First-principles data

Compound, Case, Method, Remark, Isotropic O-17 hyperfine coupling of the atom with the most spin (charge state +1) [MHz]
"near-interface Ga dangling bond (3 × N back bonds) with OH added, SiO₂ on polar Al₀.₂₅Ga₀.₇₅N faces", "0.6 Å into the Al0.25Ga0.75N from interface 1, the metal face, (0001), of Al0.25Ga0.75N against SiO2", hybrid DFT (HSE06), one site in one model; this method missed its lab check, -38.5